Compound & Symmetry & System & Theory & D(E) averaged from about 0.4 eV below to about 0.4 eV above E$_{F}$ [states/eV per atom] \\
\hline
hexagonal ZnCu$_{3}$Ca$_{2}$ & P6$_{3}$/mmc, #194 & - & r2SCAN+rVV10 & 0.521 \\
SrCuP & P-6m2 & neutral He interstitial, 24-atom cell & AM05 & 0.221 \\